Computed values

formula & symmetry & case & functional & result \\
\hline
MoPd$_{4}$ & R-3m, No. 166 & (10-11) face, 7.1 Å film & r2SCAN meta-GGA & average nearest-neighbor distance ⟨d$_{NN}$⟩ 2.673 Å; separation of the film's two opposite outermost atomic planes 6.537 Å; min. internuclear distance 2.629 Å \\
ZrPd$_{5}$Zn$_{4}$ & P4/mmm, No. 123 & (101) face, 11.8 Å film & r2SCAN meta-GGA & average nearest-neighbor distance ⟨d$_{NN}$⟩ 2.600 Å; separation of the film's two opposite outermost atomic planes 11.30 Å; min. internuclear distance 2.524 Å \\
ordered ZnS$_{0.5}$Te$_{0.5}$ & R3m, No. 160 & (11-20) face, 4.0 Å film & r2SCAN meta-GGA & average nearest-neighbor distance ⟨d$_{NN}$⟩ 2.337 Å; separation of the film's two opposite outermost atomic planes 2.853 Å; min. internuclear distance 2.254 Å \\
Sc3RuAg2 & - & (110) film, about 9 Å thick (on the ordered crystal's own axes), with Mg for the outermost Ag & DFT (PBEsol) & average nearest-neighbor distance ⟨d$_{NN}$⟩ 2.771 Å; out-of-plane distance between the outermost atoms 7.671 Å; nearest-neighbour distance from a substitution site to the rest of the slab 2.984 Å \\
MgAu4Zn2Al & R-3m & (10-10) surface, 5.2 Å film & r2SCAN meta-GGA & average nearest-neighbor distance ⟨d$_{NN}$⟩ 2.560 Å; separation of the film's two opposite outermost atomic planes 3.557 Å; min. internuclear distance 2.517 Å \\
SnGe2SeTe2 & Cm & (010) surface, 4.2 Å film & DFT (PBEsol) & average nearest-neighbor distance ⟨d$_{NN}$⟩ 2.776 Å; separation of the film's two opposite outermost atomic planes 2.502 Å; min. internuclear distance 2.750 Å \\
TiMnRuAl & F-43m, No. 216 & (110) face, 8.4 Å film & DFT (PBEsol) & average nearest-neighbor distance ⟨d$_{NN}$⟩ 2.493 Å; separation of the film's two opposite outermost atomic planes 6.551 Å; min. internuclear distance 2.385 Å \\
EuHfS$_{3}$ & Pnma, No. 62 & (001) face, 12.9 Å film & DFT (PBEsol) & average nearest-neighbor distance ⟨d$_{NN}$⟩ 2.513 Å; separation of the film's two opposite outermost atomic planes 12.01 Å; min. internuclear distance 2.358 Å \\
MgCd$_{2}$SSe$_{2}$ & Cmc2$_{1}$, No. 36 & (100) face, 6.3 Å film & HSE06 hybrid DFT & average nearest-neighbor distance ⟨d$_{NN}$⟩ 2.543 Å; separation of the film's two opposite outermost atomic planes 4.413 Å; min. internuclear distance 2.500 Å \\
Ba$_{2}$Pt$_{6}$GaAs & R-3m, No. 166 & (11-20) face, 13.4 Å film & r2SCAN meta-GGA & average nearest-neighbor distance ⟨d$_{NN}$⟩ 2.612 Å; separation of the film's two opposite outermost atomic planes 12.40 Å; min. internuclear distance 2.429 Å \\
PbSnSSe & Cm & (010) surface, 10.6 Å film & HSE06 hybrid DFT & average nearest-neighbor distance ⟨d$_{NN}$⟩ 2.631 Å; separation of the film's two opposite outermost atomic planes 8.351 Å; min. internuclear distance 2.420 Å \\
ordered Mg$_{0.4}$Cd$_{0.6}$Se$_{0.4}$Te$_{0.6}$ & I-4m2, No. 119 & (100) face, 4.5 Å film & HSE06 hybrid DFT & average nearest-neighbor distance ⟨d$_{NN}$⟩ 2.652 Å; separation of the film's two opposite outermost atomic planes 3.042 Å; min. internuclear distance 2.573 Å \\